Compound & Symmetry & System & Method & Remark & Result \\
\hline
V2Pt3 & Cmcm, #63 & - & PET-OMat-S (machine-learned potential) & - & formation energy per atom -0.52 eV per atom \\
C7H9NO6S & P-1, #2 & - & SevenNet-l3i5+D3(BJ) (machine-learned potential) & - & lowest zone-center optical phonon frequency (negative if imaginary) 54.70 1/cm \\
Sr2CrF6 & Cmce, #64 & - & HSE06 hybrid DFT & - & magnetic moment per atom 0.44 μ_B/atom \\
Mo4Cr3WMn4Ga4 & P-43m, #215 & constrained to the Mo4Cr3WMn4Al4 lattice & r2SCAN meta-GGA & doubtful & magnetic moment per atom 1.17 μ_B/atom \\